Crystal	System	Functional	Remark	Result
aluminum nitride (AlN)	calcium dopant on an aluminum site neighboring an yttrium dopant on an aluminum site, charge +1, spin 1, about Cs symmetry, nucleus: N with 3 Al at 1.90 to 1.95 Å and 1 Ca at 2.21 Å, with the most spin, mean of 2 alike	r2SCAN on HSE06 geometries	in a test radical the isotropic part was over 25% off the all-electron value	¹⁴N Fermi contact hyperfine constant 21.5 MHz; ¹⁴N dipolar HFCC A_dip (A∥ = A_iso + 2A_dip) 16.8 MHz
hexagonal boron nitride	magnesium dopant on a boron site neighboring a vacancy on the nitrogen sublattice, at the measured lattice, charge +1, spin 1/2, about Cs symmetry, nucleus: N with 3 B at 1.44 to 1.45 Å, 2.45 Å from the atom with the most spin, mean of 2 alike	r2SCAN on HSE06 geometries	in a test radical the isotropic part was over 25% off the all-electron value	¹⁴N Fermi contact hyperfine constant 5.83 MHz; ¹⁴N dipolar HFCC A_dip (A∥ = A_iso + 2A_dip) 1.85 MHz
gallium nitride (GaN)	calcium dopant on a gallium site neighboring a germanium dopant on a gallium site, charge +1, spin 1/2, about C1 symmetry, nucleus: N with 3 Ga at 1.96 to 1.98 Å and 1 Ca at 2.25 Å, with the most spin	hybrid DFT (HSE06)	-	¹⁴N Fermi contact hyperfine constant 28.6 MHz; ¹⁴N dipolar HFCC A_dip (A∥ = A_iso + 2A_dip) 36.1 MHz; quadrupolar coupling constant CQ for nitrogen-14 4.00 MHz; asymmetry parameter of the electric-field-gradient (EFG) tensor 0.01; atomic spin population (Voronoi partitioning) 0.767 electrons; spin-up minus spin-down s occupation in the atom's PAW sphere 0.020 electrons